The (111) face of fcc Zr (slab: large) was studied in r2SCAN meta-GGA, where its r2SCAN-calculated fluorine adsorption energy ΔE_F equals -3.092 eV. Within r2SCAN meta-GGA, Ti<sub>2</sub>HfN<sub>2</sub> in No. 166 is found to have an incompressibility of 219 GPa. Within r²SCAN+rVV10, Na3GdI6 in P21/c is found to have an incompressibility of 17 GPa. Within RPBE, the (01-18) face of AlFe<sub>5</sub>Mn<sub>2</sub> in No. 166 (slab: large) is found to have an E<sub>ads</sub>(O) from RPBE of -1.384 eV.